Computed values

compound, space group, theory, formation energy [eV/atom]
InZrN, "P3m1, #156", r²SCAN, -1.2
VNi5Si3, Pnma, r²SCAN, -0.5